Task: estimate the HSE06 result for orthorhombic Pd$_{4}$BiAs$_{3}$ in Imm2, no. 44.
Answer: calculated VBM–CBM gap 0.00 eV

Task: estimate the PBEsol+DMFT result for tetragonal Na$_{3}$CrO$_{4}$(1 0 0) surface in I-42m, no. 121 (slab thickness = 12.5 Å) (remark: doubtful: the result may have an error that comes from the set-up or the analysis).
Answer: mass enhancement m*/m 4.496

Task: estimate the r²SCAN+SOC result for tetragonal CaLa$_{4}$N$_{4}$(0 0 1) surface in I4/m, no. 87 (slab thickness = 10.5 Å).
Answer: calculated VBM–CBM gap 0.00 eV

Task: estimate the LDA result for trigonal ordered Cd$_{0.25}$Zn$_{0.75}$S$_{0.5}$Te$_{0.5}$(11-20) surface in P3m1, no. 156 (slab thickness = 10.3 Å).
Answer: electron affinity χ 4.27 eV

Q: What does r²SCAN+D4 give for substitutional Au on the Cd site in tetragonal ordered Cd$_{0.5}$Zn$_{0.5}$SiP$_{2}$ in I-4, no. 82 (1 of 5 replaced)?
A: The substitutional energy is 1.04 eV.

Task: estimate the r²SCAN+rVV10 result for TaMoS2Se2 in P3m1.
Answer: a 3.316 Å and length of lattice vector c 25.35 Å

Q: What does SOGGA give for a neutral Ge monovacancy in rhombohedral MgY$_{2}$GeO$_{6}$ in R-3, no. 148 (40-atom simulation cell, with respect to the elemental phases)?
A: The ΔE$_{f}$ is 10.83 eV.

Q: What does PBEsol give for monoclinic Rb$_{2}$CdZn$_{2}$S$_{4}$ in C2/m, no. 12?
A: The formation energy is -0.93 eV/atom.

Task: estimate the HSE06 result for the (100) surface of Ti4CO5 in C2/m (6.1 Å film) (remark: doubtful: it includes the strain energy of another functional's geometry).
Answer: surface energy per unit area 0.70 J/m2

Task: estimate the vdW-DF2 result for cubic IrAsSe in P2$_{1}$3, no. 198.
Answer: calculated VBM–CBM gap 1.01 eV

Q: What does HSE06 give for tetragonal Pt$_{3}$PdNi$_{4}$(1 1 0) surface in P4mm, no. 99 (slab thickness = 7.6 Å) (remark: doubtful: the cells may be in different spin or electronic states, so their differences needn't come from the stated change)?
A: The density of states N(E) averaged over approximately E$_{F}$ ± 0.2 eV is 0.309 states/eV per atom, the DOS spin polarization near E$_{F}$ is -14.43 % and the largest single-site spin moment (m$_{max}$) is 1.388 μB.

Task: estimate the optPBE-vdW result for tetragonal CaRhCoP$_{2}$ in I-4m2, no. 119.
Answer: magnetic moment 0.11 Bohr magnetons per atom

Q: What does PBEsol give for a neutral Ru antisite on the P site in tetragonal YbRu$_{2}$P$_{2}$ in I4/mmm, no. 139 (25-atom simulation cell, with respect to the elemental phases)?
A: The ΔE$_{f}$ is 3.47 eV.

Q: What does HSE06 give for the (100) surface of YCuBC in P4/nmm (8.9 Å film)?
A: The density of states N(E) averaged over approximately E$_{F}$ ± 0.2 eV is 0.261 states/eV per atom.

Q: What does r²SCAN give for neutral interstitial Ti in monoclinic Hf$_{2}$TiGeO$_{8}$ in P2, no. 3 (supercell of 36 atoms)?
A: The total magnetization of the cell is 2 μB and the largest single-site spin moment (m$_{max}$) is 0.707 μB.

Q: What does PBEsol give for rhombohedral RhCo$_{4}$ in R-3m, no. 166?
A: The transverse wave speed c$_{T}$ in a polycrystalline solid is 3.434 km/s and the Debye temperature from elastic constants is 508.7 K.

Task: estimate the LDA result for an atomically thin sheet of orthorhombic ordered ScSBr$_{0.5}$I$_{0.5}$ in Pmm2, no. 25 (2 layers thick).
Answer: calculated smallest direct gap 1.594 eV

Task: estimate the PBEsol result for substitutional Rh on the Ir site (next to 12 Ir) in tetragonal Ir$_{3}$Cu in P4/mmm, no. 123 (Rh doping level: 4.17%).
Answer: density of states N(E) averaged over approximately E$_{F}$ ± 0.4 eV 0.816 states/eV per atom

Task: estimate the PBEsol result for trigonal GaAl$_{2}$N$_{2}$As in P3m1, no. 156.
Answer: density of states N(E) averaged over approximately E$_{F}$ ± 0.4 eV 0.147 states/eV per atom

Q: What does r²SCAN give for tetragonal Hf$_{2}$Ni$_{2}$AlAs in I-42d, no. 122 (remark: doubtful)?
A: The conduction-band effective mass is 0.64 mₑ.

Task: estimate the HSE06 result for substitutional C on the O site in gamma-magnesium orthogermanate (1 of 32 replaced).
Answer: calculated width of the largest electronic gap close to E$_{F}$ 3.781 eV, calculated energy gap between occupied and unoccupied states 3.781 eV and total magnetization of the cell 2 μB
As measured, Mg2GeO4 (spinel, Fd-3m) has an optical gap of 5.1 eV (film, spectroscopic ellipsometry).

Q: What does optB86b-vdW give for Cl substituting for Se (site 3 of 3) in Mg2Zn4S3Se3 in Pm (1 in 6)?
A: The calculated width of the largest electronic gap close to E$_{F}$ is 1.683 eV and the calculated energy gap between occupied and unoccupied states is 0.000 eV.

Task: estimate the r²SCAN result for orthorhombic ZnPbAsSb in I2$_{1}$2$_{1}$2$_{1}$, no. 24.
Answer: formation energy -0.06 eV/atom

Q: What does PBEsol give for tetragonal Pt$_{4}$Pd$_{5}$Ge$_{4}$ in I4/m, no. 87?
A: The density of states N(E) averaged over approximately E$_{F}$ ± 0.4 eV is 0.340 states/eV per atom, the Hill shear modulus is 47.80 GPa, the polycrystalline Young's modulus (Hill) is 132.1 GPa, the C11 is 220.6 GPa, the C12 is 151.4 GPa and the C13 is 168.4 GPa.

Q: What does r²SCAN+SOC give for Ge5Si3C2 in Imm2 (remark: doubtful: it includes the strain energy of another functional's geometry)?
A: The formation energy is 0.38 eV/atom.

Task: estimate the HSE06 result for a neutral Ba monovacancy (14-fold site) in monoclinic Ba$_{6}$Ag$_{5}$Ga in C2/m, no. 12 (24-atom simulation cell, with respect to the elemental phases) (remark: doubtful: it includes the strain energy of another functional's geometry).
Answer: ΔE$_{f}$ 0.79 eV

Task: estimate the PBEsol result for monoclinic V$_{2}$Au in C2/m, no. 12.
Answer: mean atomic volume 14.5 Å3/atom

Task: estimate the PET-OMAD-S (machine-learned potential) result for hexagonal Cu$_{5}$Al(10-10) surface in P-62m, no. 189 (slab thickness = 11.5 Å).
Answer: surface energy per unit area 1.86 J/m2

Task: estimate the mBEEF result for substitutional P on the Te site (next to 6 Te) in tetragonal PbTe$_{3}$ in P4/nmm, no. 129 (1 of 24 replaced) (remark: doubtful: it includes the strain energy of another functional's geometry).
Answer: substitutional energy 1.08 eV

Q: What does HSE12s give for Ag substituting for Ge in Cu2GeS3 in Imm2 (1 in 5)?
A: The density of states N(E) averaged over approximately E$_{F}$ ± 0.4 eV is 0.253 states/eV per atom.

Q: What does HSE06 give for substitutional Pb on the Al site (site 1 of 3) in tetragonal Sr$_{2}$Ag$_{3}$ZnAl$_{4}$ in P-4m2, no. 115 (Pb doping level: 25%)?
A: The density of states N(E) averaged over approximately E$_{F}$ ± 0.4 eV is 0.400 states/eV per atom.

Task: estimate the PET-OMAD-S (machine-learned potential) result for AgPdAu2Sn16 in P2.
Answer: formation energy -0.13 eV/atom